Calculated properties

[HISS] Zr2PbGeS6Se2 (Cm), +0.5% biaxial strain in the (100) plane: calculated smallest direct gap = 1.586 eV
[PBEsol+SOC] FePdNi (#107): N(E) within ~0.2 eV of EF = 0.785 states/eV per atom, highest spin moment of any atom = 2.784 μ_B, largest single-atom μ_orb (magnitude) = 0.058 μ_B